Si(110), with one H on each top Si atom, etch step (*Si)(*SiH)2SiCl + H2O(g) → (*Si)(*SiH)SiCl(OH) + *SiH2 (H2O breaking the Si-Si chain bond), 1.25 nm² cell by HSE06-D3(BJ)//r2SCAN+rVV10 (remark: r2SCAN+rVV10 missed its lab check on barriers) -> activation barrier relative to the adsorbed reactants 2.61 eV, transition-state energy relative to the separated reactants 2.44 eV, backward barrier 1.80 eV
bare TiN(100), reaction Ru(dmbd)(CO)3 → Ru(CO)3* + dmbd* (Ru(dmbd)(CO)3 = tricarbonyl(2,3-dimethylbutadiene)ruthenium), 1.16 nm² cell by r2SCAN+rVV10 (remark: this method missed its lab check on barriers; from a constrained structure, not a true saddle) -> activation energy from the adsorbed state 0.73 eV, transition-state energy relative to the separated reactants -1.06 eV
amorphous Si3N4 with 4.3×10¹⁴ cm⁻² NH2 and 4.3×10¹⁴ cm⁻² NH, reaction Hf(NMe2)4 → HfC8H24N4* (in which the surface's N-Si bond parts; Hf(NMe2)4 = tetrakis(dimethylamido)hafnium), slab cell with a surface area of 1.16 nm² by rev-vdW-DF2//r2SCAN+rVV10 (remark: r2SCAN+rVV10 missed its lab check on barriers; its edge-sharing tetrahedra may be unusually reactive; one patch of a glass that a learned potential made; the adsorbed molecule has a nearly broken bond; the slab has a lower form) -> activation energy from the adsorbed state 1.28 eV
bare monoclinic ZrO2(-111), reaction Hf(NMe2)3* → Hf(NMe2)2* + NMe2* (further dissociation; following Hf(NMe2)4 → Hf(NMe2)3* + NMe2*; the grafted Hf is bonded to three O of the surface), 1.33 nm² cell by HSE06-D3(BJ)//r2SCAN+rVV10 (remark: not checked against measurements) -> activation barrier 1.47 eV, reverse activation barrier Ea(rev) 0.25 eV
α-cristobalite SiO2(101) with 4.9 F atoms per nm², ligand transfer F* + Ga(CH3)3 → CH3* + GaF(CH3)2, which hands CH3 to a top Si atom (originally bonded to 3 O and 1 F), A = 1.63 nm² per surface cell by ωB97M-V//r2SCAN+rVV10 (remark: r2SCAN+rVV10 missed its lab check on barriers) -> activation barrier relative to the adsorbed state 1.06 eV, transition-state energy relative to the separated reactants 0.63 eV, transition-state energy relative to the adsorbed products 1.00 eV, overall barrier including desorption (largest rise from any state to a later one) 1.06 eV
a-Si2N2O with NH2, OH and NH surface densities of 1.7, 3.4 and 3.4 nm⁻², reaction O-H* + Ru(EtCp)2 → O-Ru(EtCp)* + EtCpH (Ru(EtCp)2 = bis(ethylcyclopentadienyl)ruthenium), slab cell with a surface area of 1.18 nm² by HSE06-D3(BJ)//r2SCAN+rVV10 (remark: r2SCAN+rVV10 missed its lab check on barriers; its edge-sharing tetrahedra may be unusually reactive; one patch of a glass that a learned potential made; the slab has a lower form) -> activation energy from the adsorbed state 2.35 eV, transition-state energy relative to the separated reactants 1.29 eV
otherwise bare Ge(001)-(2×1), reaction CH3* + H* → CH4(g) (recombinative desorption) at the two atoms of one dimer (Ge-CH3 and Ge-H), lateral cell area of 2.56 nm² by r2SCAN+rVV10 (remark: this method missed its lab check on barriers) -> activation barrier 2.47 eV, energy barrier of the reverse surface reaction, from adsorbed products 1.57 eV
uncovered Rh(111) surface, reaction Hf(NMe2)4 → Hf(NMe2)3* + NMe2* (dissociative adsorption), lateral cell area of 0.99 nm² by rev-vdW-DF2//r2SCAN+rVV10 (remark: r2SCAN+rVV10 missed its lab check on barriers; a higher saddle may lie on the way; crowded by its periodic images; its electronic state is in doubt; r2SCAN+rVV10's magnetism here may be an artefact) -> activation barrier relative to the adsorbed state 0.78 eV, transition-state energy relative to the separated reactants -2.50 eV, reverse activation barrier Ea(rev) 0.10 eV, max(Ej − Ei) over all states i and later states j of the reaction path 0.78 eV
bare Ag(111), etch step NF3(g) → F (on 3 Ag) + NF2 (near the surface, with no covalent bond to it) (NF3 breaking its N-F bond), 1.15 nm² cell by r2SCAN+rVV10 (remark: not checked against measurements; a structure isn't fully relaxed; the path was followed in a higher electronic state) -> activation barrier relative to the adsorbed state 0.20 eV, transition-state energy relative to the separated reactants -0.01 eV, barrier height for the reverse reaction 1.41 eV, largest cumulative energy rise between any state and a later one on the reaction pathway 0.20 eV
hydroxyl-terminated α-Al2O3(0001), 15.3 bridging OH per nm², reaction O-H* + (O)2AlCl* → (O)3Al* + HCl (later ligand exchange; following O-H* + AlCl3 → O-AlCl2* + HCl and then O-H* + O-AlCl2* → (O)2AlCl* + HCl; the grafted Al is bonded to two O and one OH of the surface), lateral cell area of 1.37 nm² by rev-vdW-DF2//r2SCAN+rVV10 (remark: r2SCAN+rVV10 missed its lab check on barriers; the products lie above the transition state; the saddle covers only part of the step) -> activation barrier 1.41 eV, overall energy barrier including desorption (largest rise from any state to a later one) 2.00 eV
bare Cu(111), reaction toluidine → C7H8N* + H* (by C-H scission; toluidine = p-toluidine), 0.88 nm² cell by RPBE//r2SCAN+rVV10 (remark: r2SCAN+rVV10 missed its lab check on barriers) -> activation energy from the adsorbed state 1.82 eV, transition-state energy relative to the separated reactants 2.37 eV
W(110) with 8.0×10¹⁴ O/cm² on its terrace, etch step *WO2 + *O → WO3(g) (the W is an adatom, and takes O from the terrace), A = 1.13 nm² per surface cell by RPBE//r2SCAN+rVV10 (remark: not checked against measurements; a higher saddle may lie on the way) -> activation barrier 0.78 eV, transition-state energy relative to the adsorbed products 0.70 eV, overall barrier including desorption (largest rise from any state to a later one) 3.76 eV
Mo(110) with 0.9×10¹⁴ Br/cm² on its terrace, etch step *MoBr2 + *Br → MoBr3(g) (the Mo is an adatom, and takes Br from the terrace), A = 1.12 nm² per surface cell by RPBE//r2SCAN+rVV10 (remark: not checked against measurements; a higher saddle may lie on the way; other bonds change too; the saddle may be that of another motion) -> activation barrier 0.68 eV, transition-state energy relative to the adsorbed products 0.10 eV
Si0.5Ge0.5(100)-(2×1) with the dangling bond of each dimer atom saturated by one H, reaction Si-H* + Ru(tmm)(CO)3 → Si-Ru(CO)3(tmm·H)* (Ru(tmm)(CO)3 = tricarbonyl(trimethylenemethane)ruthenium), slab cell with a surface area of 1.22 nm² by HSE06-D3(BJ)//r2SCAN+rVV10 (remark: r2SCAN+rVV10 missed its lab check on barriers; from a constrained structure, not a true saddle; one random arrangement of the alloy) -> activation energy from the adsorbed state 1.68 eV, transition-state energy relative to the separated reactants 1.14 eV
hydroxylated monoclinic HfO2(-111) with 2.3×10¹⁴ cm⁻² terminal and 2.3×10¹⁴ cm⁻² bridging OH groups, reaction Mo(CO)6 → Mo(CO)5* + CO (neutral ligand's displacement), lateral cell area of 1.31 nm² by r2SCAN+rVV10 (remark: not checked against measurements; a more strongly bound state lies off this path; the barrier may be largely the molecule's release from another site) -> activation barrier relative to the adsorbed state 1.16 eV, overall energy barrier including desorption (largest rise from any state to a later one) 1.16 eV
fluorinated β-Ga2O3(010), with 11.6 F per nm², ligand transfer F* + SiHCl(CH3)2 → H* + SiFCl(CH3)2, which hands H to a top Ga atom (originally bonded to 3 F and 2 O), 1.37 nm² cell by rev-vdW-DF2//r2SCAN+rVV10 (remark: r2SCAN+rVV10 missed its lab check on barriers; the surface is metastable, as it has a lower form) -> activation barrier relative to the adsorbed state 0.49 eV, transition-state energy relative to the separated reactants -0.37 eV, transition-state energy relative to the adsorbed products 0.98 eV, overall barrier including desorption (largest rise from any state to a later one) 0.74 eV
amorphous HfF4, ligand transfer F* + AlCl(CH3)2 → Cl* + AlF(CH3)2, which hands Cl to a top Hf atom (originally bonded to 6 F), 1.39 nm² cell by r2SCAN+rVV10 (remark: this method missed its lab check on barriers; a barrierless path may exist; a ligand has nearly transferred in the adsorbed state; a lower path may exist; much of the barrier may be the way back from a partly reacted state; one site of one small amorphous model) -> activation barrier relative to the adsorbed state 0.99 eV, overall barrier including desorption (largest rise from any state to a later one) 1.80 eV
Pt(111) with 3.7×10¹⁴ O/cm² on its terrace, etch step *PtO + *O → PtO2(g) (the Pt is an adatom, and takes O from the terrace), A = 1.07 nm² per surface cell by rev-vdW-DF2//r2SCAN+rVV10 (remark: not checked against measurements; its electronic state is in doubt; the path was followed in a higher electronic state) -> activation barrier 0.61 eV, transition-state energy relative to the adsorbed products 1.03 eV, overall barrier including desorption (largest rise from any state to a later one) 1.96 eV
amorphous Ta2O5 with 4.7 OH/nm², reaction C2H3O2* + H2O → AcOH + OH* at a full inhibitor layer of acetic acid (bound by AcOH + OH* → C2H3O2* + H2O; 3.9 per nm²), slab cell with a surface area of 1.27 nm² by ωB97M-V//r2SCAN+rVV10 (remark: r2SCAN+rVV10 missed its lab check on layers' densities and losses; includes a rearrangement of the surface; one patch of a glass that a learned potential made; the reference surface relaxed to a lower form; the slab has a lower form) -> activation energy from the adsorbed state 0.29 eV
AlN(10-10) with all outermost Al and N atoms singly capped by F and H respectively, etch step *AlF + *N + HF(g) + HF(g) → *AlF-F + *N-H + HF(g) (HF splitting its H-F bond over AlF and N, with a second HF as the proton's relay), 0.93 nm² slab model by rev-vdW-DF2//r2SCAN+rVV10 (remark: not checked against measurements; a higher saddle may lie on the way; the saddle covers only a later part of the step) -> activation barrier relative to the adsorbed reactants 1.60 eV, transition-state energy relative to the separated reactants 0.66 eV
bare anatase TiO2(101), ligand transfer O* + SO2Cl2 → O-SO2Cl* + Cl*, which hands Cl to a top Ti atom (originally bonded to 5 O), A = 1.55 nm² per surface cell by rev-vdW-DF2//r2SCAN+rVV10 (remark: not checked against measurements) -> activation barrier relative to the adsorbed state 1.10 eV, transition-state energy relative to the separated reactants 0.58 eV, barrier height for the reverse reaction 1.82 eV, largest cumulative energy rise between any state and a later one on the reaction pathway 1.10 eV
a-MoO3 surface (4.1 OH nm⁻²) representing the native oxide of molybdenum, reaction RuO4 → RuO4 (which only trades O with the surface, and is left with no bond to it), slab cell with a surface area of 1.46 nm² by optB88-vdW//r2SCAN+rVV10 (remark: r2SCAN+rVV10 missed its lab check on barriers; from a constrained structure, not a true saddle; one patch of a glass that a learned potential made) -> activation energy from the adsorbed state 1.09 eV, transition-state energy relative to the separated reactants 0.54 eV